DFT results

Q: What does PBEsol give for a Sn-for-Al substitution (Sn<sub>Al</sub>) (13-fold site) in Zr<sub>5</sub>Al<sub>4</sub> in P6<sub>3</sub>/mcm (1/16 substitution)?
A: The average DOS within approximately ±0.4 eV of the Fermi level is 0.862 states/eV per atom.